Compound, Space group, System, Functional, Remark, Result
Fe6Ga2GeAsTe6, "P3m1, #156", -, r2SCAN meta-GGA, -, formation energy -0.2 eV/atom
TaV5C4, "C2/m, #12", -, r2SCAN meta-GGA, -, ratio of the second-greatest to the greatest of the three principal plasma energies 0.96; share of sunlight that a flat surface absorbs 43 %; transmittance of daylight through a film 10 nm thick 20 %; plasmonic quality −ε1/ε2 at 633 nm 0.00; reflectance at 633 nm 53 %; contrast of the reflectance between polarisations at 633 nm 5 points
TaOsZnAl, F-43m, -, HSE06 hybrid DFT, -, volume 15 Å³/atom
beta-NaFeO2-type ZnGeN2, -, (100) surface plane, r2SCAN+rVV10, -, surface energy 2.1 J/m2
orthorhombic GdScO3, -, -, r2SCAN meta-GGA, -, calculated band gap 4.5 eV
Ca2Lu3Zn2N5, "I4/mmm, #139", -, r2SCAN meta-GGA, -, calculated band gap 0.0 eV
GeVO4F, "P2_1/m, #11", -, DD-r2SCANH with spin-orbit coupling, -, calculated band gap 5.3 eV
Ti2GeO6, "Pbcn, #60", (311) surface plane, r2SCAN meta-GGA, -, surface energy 1.1 J/m2
Cu3Fe4AuO8, "R-3m, #166", "temperature: 300, grain: 50", Boltzmann equation in r2SCAN+U, -, "mean width of the phonons, as a share of their frequency, at 300 K by the Boltzmann equation in r2SCAN+U 1.96 %"
NbOsSn, "F-43m, #216", -, r2SCAN meta-GGA, -, bulk modulus 182 GPa
Y2Au3Al5, Ibam, -, r2SCAN meta-GGA, -, resistivity at 300 K of a square wire 8 nm wide in r2SCAN 45.5 μΩ cm
2H-CuScO2, -, temperature: 300, Boltzmann equation in r2SCAN+U, -, "mean lattice thermal conductivity at 300 K by the Boltzmann equation in r2SCAN+U 27.23 W/(m K); lattice thermal conductivity in r2SCAN+U at 300 K in the worst direction 22.1 W/(m K); mean width of the phonons, as a share of their frequency, at 300 K by the Boltzmann equation in r2SCAN+U 1.28 %; share of the lattice thermal conductivity that is tunnelling between modes at 300 K by the Boltzmann equation in r2SCAN+U 0.83 %"
Mn5FeAs2Se2, "P4mm, #99", -, r2SCAN meta-GGA, the magnetic order is undecided, largest atomic moment 3.96 μB; magnetisation 0.08 T; size of the spin polarisation at Fermi level 44 %; lead of parallel spins over the best other order -266 meV per magnetic atom
NaFe3(SO4)2(OH)6, "C2, #5", -, r2SCAN+U, -, shear modulus 40 GPa; Young's modulus 99 GPa
CoCrWO6, "P312, #149", -, HSE06 hybrid DFT, -, calculated band gap 2.2 eV
LiGa3Al6SnAs10, "R3m, #160", temperature: 300, HSE06 hybrid DFT, -, lattice thermal conductivity along c at 300 K by the Boltzmann equation in HSE06 2.62 W/(m K)
CaHfZrN3, "P3m1, #156", -, "r2SCAN, for the best-conducting or the mean polarisation", -, energy of the lowest plasmon for the best-conducting or the mean polarisation 1.82 eV
Ba10HgPtV6O24, "P-3, #147", -, r2SCAN+U, -, magnetic moment 0.0 μB/atom
Li2LaAlSe4, "I-42m, #121", (110) surface plane, r2SCAN meta-GGA, -, surface energy 0.5 J/m2
Ag2ZnI4, "I-4, #82", -, r2SCAN meta-GGA, -, volume 36 Å³/atom
InGaTeSe, "R3m, #160", -, HSE06 hybrid DFT, -, calculated least direct gap 1.21 eV; calculated band gap with spin-orbit coupling 1.14 eV
Y3N2, "Pnma, #62", -, r2SCAN meta-GGA, -, bulk modulus 109 GPa
RbNbO3, Cm, -, r2SCAN meta-GGA, -, calculated band gap 2.7 eV
GdMnNi2Cu2, "Imm2, #44", -, r2SCAN meta-GGA, -, volume 14 Å³/atom